DFT results

PBEsol with Hubbard-I f levels predicts that cubic samarium(III) nitride (space group Fm-3m) has a DFT+Hubbard-I bandgap, when zero or bounded by a 4f state of 0.0 eV.